Calculated properties

1. TaTiPt10 in C2/m: SevenNet-l3i5 (machine-learned potential) G_H 60.70 GPa, polycrystalline Young's modulus (Hill) 167.8 GPa, Poisson's ratio (Voigt–Reuss–Hill average) 0.382, aggregate compressional wave velocity V_P 4.069 km/s, isotropic aggregate V_S 1.778 km/s, Debye temperature (elastic) 238.7 K
2. RuZrVN2 in R3m: PET-OMat-S (machine-learned potential) (remark: without LO-TO splitting) highest-frequency Γ mode without LO–TO splitting 584 cm^-1
3. AgGaP2Se6 in P-31c, biaxial ε_∥ = -1%, (0001) plane: HSE06+D3 theoretical energy gap 1.53 eV [measured: unstrained AgGaP2Se6 (β, trigonal): band gap = 1.91 eV]
4. NaAlSe2 in I-42d: PBEsol (remark: without LO-TO splitting) highest-frequency Γ mode without LO–TO splitting 377 cm^-1
5. PbRhF6 in R-3m: SevenNet-0 (machine-learned potential) (remark: without LO-TO splitting) highest-frequency Γ mode without LO–TO splitting 564 cm^-1
6. cinnabar-type HgO, [11-20] axis strained uniaxially by -1%: LDA average electron effective mass 2.03 mₑ
7. SnC2N2Se2 in P-1, under 3 GPa: GW (G₀W₀@r2SCAN) theoretical min. direct gap 3.272 eV
8. O in Cmcm: LDA (remark: doubtful: it relaxed to a cell whose proportions differ from the given one's by over 8%) cell volume per atom 10.1 Å^3/atom